First-principles data

bare (110) face of molybdenum, reaction Mo(cht)(CO)3 → Mo(cht)(CO)2* + CO* (Mo(cht)(CO)3 = tricarbonyl(cycloheptatriene)molybdenum) at a full inhibitor layer of acetic acid (bound by AcOH → C2H3O* + O* + ½ H2; 3.9 per nm²), lateral cell area 1.54 nm², under 10 Pa of gas / transition-state theory on rev-vdW-DF2//r²SCAN+rVV10 (remark: not checked against measurements; a spectator ligand has slipped on or left its metal; from a constrained structure, not a true saddle; the top may be a constrained point on the way into the layer; with estimated vibrations) / Arrhenius activation energy of the reaction from the adsorbed state (250 °C) 1.13 eV / log10 of the rate constant of the reaction from the adsorbed state in s⁻¹ (250 °C) -1.2 / log10 of the forward rate per site in s⁻¹, ignoring the reverse reaction (250 °C) -9.6
a-HfO$_2$ slab with 6.7 surface OH per nm², reaction Hf(NMe2)4 → HfC8H24N4(H)* (in which the surface's O-H bond parts, with what it took from the surface in brackets; Hf(NMe2)4 = tetrakis(dimethylamido)hafnium) at a full inhibitor layer of pinacolborane (bound by HBpin + H* → BC6H12O2* + H2; 3.3 per nm²), lateral cell area 1.19 nm², under 10 Pa of gas / transition-state theory on rev-vdW-DF2//r²SCAN+rVV10 (remark: not checked against measurements; a higher saddle may lie on the way; one patch of a glass that a learned potential made; with estimated vibrations) / Arrhenius activation energy of the reaction from the adsorbed state (250 °C) 3.50 eV / log10 of the rate constant of the reaction from the adsorbed state in s⁻¹ (250 °C) -23.8 / log10 of the reverse rate constant in s⁻¹ (250 °C) 4.0 / log10 of the forward rate per site in s⁻¹, ignoring the reverse reaction (250 °C) -34.1
bare cubic TaN(100), distorted, reaction Mo(C6H6)2 → Mo(C6H6)* + C6H6*, lateral cell area 1.54 nm², under 10 Pa of gas / transition-state theory on r²SCAN+rVV10 (remark: this method missed its lab check on sticking probabilities; a lower, reacted state exists; a structure isn't fully relaxed; from a constrained structure, not a true saddle; the ideal slab's distortion is peculiar to this cell; with estimated vibrations) / Arrhenius activation energy of the reaction from the adsorbed state (250 °C) 0.11 eV / log10 of the prefactor of the reaction from the adsorbed state in s⁻¹ (250 °C) 11.9 / log10 of the rate constant of the reaction from the adsorbed state in s⁻¹ (250 °C) 10.8 / log10 of the reaction probability per collision (250 °C) 0.0
a-SiO$_2$ slab with 4.1 surface OH per nm², reaction O-H* + SiH2I2 → O-SiH2I* + HI at a full inhibitor layer of (dimethylamino)trimethylsilane (bound by SiMe3(NMe2) + H* → SiC3H9* + C2H7N; 2.8 per nm²), less one molecule per cell,, lateral cell area 1.45 nm², under 10 Pa of gas / transition-state theory on ωB97M-V//r²SCAN+rVV10 (remark: not checked against measurements; from a constrained structure, not a true saddle; one patch of a glass that a learned potential made; the slab has a lower form; with estimated vibrations) / Arrhenius activation energy of the reaction from the adsorbed state (400 °C) 0.84 eV / log10 of the rate constant of the reaction from the adsorbed state in s⁻¹ (400 °C) 5.7 / log10 of the reverse rate constant in s⁻¹ (400 °C) 4.9 / log10 of the reaction probability per collision (400 °C) -7.7
a-Al$_2$O$_3$ slab with 7.2 surface OH per nm², reaction C8H11O2Si* + H2 → C8H12O2Si + H* at a full inhibitor layer of trimethoxy(phenyl)silane (bound by SiPh(OMe)3 + H* → SiC8H11O2* + CH4O; 1.8 per nm²), lateral cell area 1.11 nm², under 10 Pa of gas / transition-state theory on rev-vdW-DF2//r²SCAN+rVV10 (remark: r2SCAN+rVV10 missed its lab check on layers' densities and losses; a higher saddle may lie on the way; one patch of a glass that a learned potential made; the slab has a lower form) / Arrhenius activation energy of the reaction from the adsorbed state (250 °C) 1.95 eV / log10 of the rate constant of the reaction from the adsorbed state in s⁻¹ (250 °C) -8.2 / log10 of the reaction probability per collision (250 °C) -22.0
bare TiN(100), reaction Ru(EtCp)2 → C14H17Ru* + H* (by C-H scission, on the surface's metal atoms; Ru(EtCp)2 = bis(ethylcyclopentadienyl)ruthenium) at a full inhibitor layer of benzaldehyde (bound by benzaldehyde → benzaldehyde*; 2.2 per nm²), 1.78 nm² cell, gas at 10 Pa / transition-state theory on optB88-vdW//r²SCAN+rVV10 (remark: not checked against measurements; from a constrained structure, not a true saddle; with estimated vibrations) / Arrhenius activation energy of the reaction from the adsorbed state (250 °C) 1.65 eV / log10 of the rate constant of the reaction from the adsorbed state in s⁻¹ (250 °C) -2.4 / log10 of the reaction probability per collision (250 °C) -11.6
bare (100) face of copper, reaction [C4H9S]* + MoCl5 → Cl* + [C4H9S]MoCl4 at a full inhibitor layer of butanethiol (bound by BuSH → C4H9S* + ½ H2; 5.9 per nm²), less one molecule per cell,, lateral cell area 1.01 nm², under 10 Pa of gas / transition-state theory on rev-vdW-DF2//r²SCAN+rVV10 (remark: not checked against measurements; from a constrained structure, not a true saddle; the adsorbed precursor is ionized, so this holds only at about one per cell; the reference layer relaxed to a lower form; the top may be a constrained point on the way into the layer; with estimated vibrations) / Arrhenius activation energy of the reaction from the adsorbed state (400 °C) 0.61 eV / log10 of the rate constant of the reaction from the adsorbed state in s⁻¹ (400 °C) 7.6
bare Co(0001), reaction CoCp(CO)2 → Co(CO)2* + C5H5* (CoCp(CO)2 = dicarbonyl(cyclopentadienyl)cobalt) at a full inhibitor layer of butanethiol (bound by BuSH → C4H9S* + ½ H2; 6.1 per nm²), 1.47 nm² cell, gas at 10 Pa / transition-state theory on r²SCAN+rVV10 (remark: not checked against measurements; from a constrained structure, not a true saddle; the inhibitors move aside, over an unknown barrier; the top may be a constrained point on the way into the layer; with estimated vibrations) / Arrhenius activation energy of the reaction from the adsorbed state (250 °C) 3.63 eV / log10 of the rate constant of the reaction from the adsorbed state in s⁻¹ (250 °C) -23.0 / log10 of the reaction probability per collision (250 °C) -37.7
bare (0001) face of ruthenium, reaction Ru(EtCp)2 → C14H17Ru* + H* (by C-H scission; Ru(EtCp)2 = bis(ethylcyclopentadienyl)ruthenium) at a full inhibitor layer of butyltrihydroxysilane (bound by Si(nBu)(OH)3 → SiC4H11O3* + ½ H2; 5.1 per nm²), lateral cell area 1.57 nm², under 10 Pa of gas / transition-state theory on optB88-vdW//r²SCAN+rVV10 (remark: not checked against measurements; from a constrained structure, not a true saddle; with estimated vibrations) / Arrhenius activation energy of the reaction from the adsorbed state (250 °C) 4.96 eV / log10 of the rate constant of the reaction from the adsorbed state in s⁻¹ (250 °C) -35.0 / log10 of the reaction probability per collision (250 °C) -45.9
bare W(110), reaction [C2H6N]* + WF6 → F* + [C2H6N]WF5 at a full inhibitor layer of bis(dimethylamino)dimethylsilane (bound by SiMe2(NMe2)2 → SiC4H12N* + C2H6N*; 1.3 per nm²), 1.48 nm² cell, gas at 10 Pa / transition-state theory on r²SCAN+rVV10 (remark: not checked against measurements; a lower path may exist; an unconfirmed saddle; other bonds change too; with estimated vibrations) / Arrhenius activation energy of the reaction from the adsorbed state (400 °C) 0.35 eV / log10 of the prefactor of the reaction from the adsorbed state in s⁻¹ (400 °C) 13.3 / log10 of the rate constant of the reaction from the adsorbed state in s⁻¹ (400 °C) 10.6 / log10 of the reverse rate constant in s⁻¹ (400 °C) 9.9 / log10 of the reaction probability per collision (400 °C) -0.9
amorphous MoO$_3$ with 4.1 OH/nm² (model of the native oxide on Mo), reaction O-H* + Hf(MeCp)2Me2 → O-Hf(MeCp)2Me* + CH4 (Hf(MeCp)2Me2 = dimethylbis(methylcyclopentadienyl)hafnium), lateral cell area 1.46 nm², under 10 Pa of gas / transition-state theory on HSE06-D3(BJ)//r²SCAN+rVV10 (remark: r2SCAN+rVV10 missed its lab check on sticking probabilities; from a constrained structure, not a true saddle; one patch of a glass that a learned potential made; with estimated vibrations) / Arrhenius activation energy of the reaction from the adsorbed state (250 °C) 0.70 eV / log10 of the rate constant of the reaction from the adsorbed state in s⁻¹ (250 °C) 5.3 / log10 of the reaction probability per collision (250 °C) -4.3
non-crystalline Si$_3$N$_4$ with 4.3 surface NH$_2$ and 4.3 surface NH per square nanometer, reaction [C8H18O3P]* + Mo(CO)6 → [C8H18O3P]Mo(CO)5* + CO at a full inhibitor layer of octylphosphonic acid (bound by OctPO3H2 + NH2* → PC8H18O3* + NH3; 4.3 per nm²), lateral cell area 1.16 nm², under 10 Pa of gas / transition-state theory on optB88-vdW//r²SCAN+rVV10 (remark: not checked against measurements; from a constrained structure, not a true saddle; its edge-sharing tetrahedra may be unusually reactive; one patch of a glass that a learned potential made; the slab has a lower form; with estimated vibrations) / Arrhenius activation energy of the reaction from the adsorbed state (250 °C) 4.55 eV / log10 of the rate constant of the reaction from the adsorbed state in s⁻¹ (250 °C) -31.6 / log10 of the reaction probability per collision (250 °C) -43.0
Si(100)-(2×1) surface with one NH$_2$ and one H per dimer and all NH$_2$ groups aligned on one side of the row, reaction N-H* + Hf(NEtMe)4 → N-Hf(NEtMe)3* + HNEtMe (Hf(NEtMe)4 = tetrakis(ethylmethylamido)hafnium), lateral cell area 1.18 nm², under 10 Pa of gas / transition-state theory on ωB97M-V//r²SCAN+rVV10 (remark: r2SCAN+rVV10 missed its lab check on sticking probabilities; crowded by its periodic images) / Arrhenius activation energy of the reaction from the adsorbed state (250 °C) 0.31 eV / log10 of the rate constant of the reaction from the adsorbed state in s⁻¹ (250 °C) 9.2 / log10 of the reverse rate constant in s⁻¹ (250 °C) 7.3 / log10 of the reaction probability per collision (250 °C) -2.2
bare Pt(111), reaction [C2H3O2]* + Ru(tmm)(CO)3 → [C2H3O2]Ru(tmm)(CO)2* + CO (Ru(tmm)(CO)3 = tricarbonyl(trimethylenemethane)ruthenium) at a full inhibitor layer of acetic acid (bound by AcOH → C2H3O2* + ½ H2; 7.2 per nm²), 1.67 nm² cell, gas at 10 Pa / transition-state theory on optB88-vdW//r²SCAN+rVV10 (remark: not checked against measurements; an unconfirmed saddle; with estimated vibrations) / Arrhenius activation energy of the reaction from the adsorbed state (250 °C) 1.84 eV / log10 of the rate constant of the reaction from the adsorbed state in s⁻¹ (250 °C) -6.0 / log10 of the reverse rate constant in s⁻¹ (250 °C) 7.5 / log10 of the reaction probability per collision (250 °C) -20.4
amorphous WO$_3$ with 4.1 OH/nm² (model of the native oxide on W), reaction C2H3O2* + H2 → AcOH + H* at a full inhibitor layer of acetic acid (bound by AcOH + OH* → C2H3O2* + H2O; 3.4 per nm²), lateral cell area 1.46 nm², under 10 Pa of gas / transition-state theory on r²SCAN+rVV10 (remark: this method missed its lab check on layers' densities and losses; from a constrained structure, not a true saddle; one patch of a glass that a learned potential made; the reference surface relaxed to a lower form; with estimated vibrations) / Arrhenius activation energy of the reaction from the adsorbed state (250 °C) 1.00 eV / log10 of the prefactor of the reaction from the adsorbed state in s⁻¹ (250 °C) 11.7 / log10 of the rate constant of the reaction from the adsorbed state in s⁻¹ (250 °C) 2.0 / log10 of the reaction probability per collision (250 °C) -10.5
model of the native oxide film on cobalt, wurtzite CoO(0001) with bridging OH at a surface density of 5.7 nm⁻², reaction C3H9OSi* + H2O → C3H10OSi + OH* at a full inhibitor layer of (dimethylamino)trimethylsilane (bound by SiMe3(NMe2) + H* → SiC3H9* + C2H7N; 2.8 per nm²), lateral cell area 1.40 nm², under 10 Pa of gas / transition-state theory on r²SCAN+rVV10 (remark: this method missed its lab check on layers' densities and losses; a higher saddle may lie on the way; includes a rearrangement of the surface; the saddle may be that of another motion; the top comes before the co-reactant splits) / Arrhenius activation energy of the reaction from the adsorbed state (250 °C) 0.74 eV / log10 of the prefactor of the reaction from the adsorbed state in s⁻¹ (250 °C) 12.8 / log10 of the rate constant of the reaction from the adsorbed state in s⁻¹ (250 °C) 5.6